LiRuO3 in #62 / PBEsol (remark: without LO-TO splitting) / top zone-centre optical mode 686 cm^-1
Y4AlSe2 in #63 / PBEsol (remark: without LO-TO splitting) / top zone-centre optical mode 258 cm^-1
VCo2Si3 in R3m / PBEsol (remark: without LO-TO splitting) / top zone-centre optical mode 378 cm^-1
Hf3BSe3 in #11 / PBEsol (remark: without LO-TO splitting) / top zone-centre optical mode 591 cm^-1
BaOsFeO6 in #149 / CHGNet 0.3.0 (machine-learned potential) (remark: without LO-TO splitting) / top zone-centre optical mode 637 cm^-1
Au6Ag2In in #12 / PET-OMAD-S (machine-learned potential) (remark: without LO-TO splitting) / top zone-centre optical mode 147 cm^-1
Ti4SiBi2 in I4/mcm / MACE-MPA-0 (machine-learned potential) (remark: without LO-TO splitting) / top zone-centre optical mode 438 cm^-1
V5Co in Cmmm / MEAM (force field) (remark: without LO-TO splitting) / top zone-centre optical mode 267 cm^-1
Ti2RhN in R-3m / MACE-MPA-0 (machine-learned potential) (remark: without LO-TO splitting) / top zone-centre optical mode 443 cm^-1
MgIr2Sn2 in #164 / PET-OMat-S (machine-learned potential) (remark: without LO-TO splitting) / top zone-centre optical mode 285 cm^-1
CdHg2S3 in Cmc21 / PBEsol (remark: without LO-TO splitting) / top zone-centre optical mode 291 cm^-1
Ta2Mo in #164 / MACE-MPA-0 (machine-learned potential) (remark: without LO-TO splitting) / top zone-centre optical mode 190 cm^-1
Hf4NiAl in #124 / PBEsol (remark: without LO-TO splitting) / top zone-centre optical mode 432 cm^-1
FeIr2Ni8 in #12 / MACE-MPA-0 (machine-learned potential) (remark: without LO-TO splitting) / top zone-centre optical mode 247 cm^-1
Ru2CoAl3 in #129 / SevenNet-0 (machine-learned potential) (remark: without LO-TO splitting) / top zone-centre optical mode 315 cm^-1
Ba2AuP in #160 / SevenNet-0 (machine-learned potential) (remark: without LO-TO splitting) / top zone-centre optical mode 177 cm^-1
LiFePb2O6 in C2/c / PET-OMat-S (machine-learned potential) (remark: not the ground state; without LO-TO splitting) / top zone-centre optical mode 559 cm^-1
VMoRu in #129 / PBEsol (remark: without LO-TO splitting) / top zone-centre optical mode 293 cm^-1
Sr4Mg3Al in P4/mmm / SevenNet-0 (machine-learned potential) (remark: without LO-TO splitting) / top zone-centre optical mode 146 cm^-1
Ba2MgAs2 in #36 / MACE-MPA-0 (machine-learned potential) (remark: without LO-TO splitting) / top zone-centre optical mode 226 cm^-1
In5N2As2Sb in #8 / PET-MAD-S 1.6 (machine-learned potential) (remark: without LO-TO splitting) / top zone-centre optical mode 497 cm^-1
TaIr3 in R-3m / SevenNet-0 (machine-learned potential) (remark: without LO-TO splitting) / top zone-centre optical mode 160 cm^-1
Ti2Rh4Ni2B in #139 / PBEsol (remark: without LO-TO splitting) / top zone-centre optical mode 681 cm^-1
TiV2Ru in #216 / PET-OMAD-S (machine-learned potential) (remark: without LO-TO splitting) / top zone-centre optical mode 279 cm^-1